1. α-quartz SiO2(10-10) at 7.6 vicinal silanol groups/nm², etch step (*O)SiF3 + HF(g) + NH3(g) → *OH + NH3(g) + SiF4(g) (HF breaking the last Si-O back bond, with NH3 as the proton's relay; once the site has reacted with 2 HF), 1.31 nm² supercell: RPBE//r2SCAN+rVV10 (remark: r2SCAN+rVV10 missed its lab check on barriers; a better way to the gas may need less; a higher saddle may lie on the way; a proton is already shared or passed in the adsorbed state) overall barrier (largest rise from any state to a later one, desorption included) 1.48 eV